strontium tin zirconium oxide (Sr<sub>2</sub>SnZrO<sub>6</sub>) (Pmm2, #25), under 4 GPa | DFT-PBEsol | volume: 13.5 Å³ per atom